La4CuSi3 (lanthanum copper silicide) (Pmm2) by DFT-r2SCAN → V/N 26.0 A^3/atom
Eu2H2BrCl (P4mm) by DFT-r2SCAN → occupation n_4p per Br atom 5.3, Br 4p-band center vs. VBM (occupied states) -5.31 eV, occupation n_3p per Cl atom 5.4, Cl 3p-band center vs. VBM (occupied states) -5.64 eV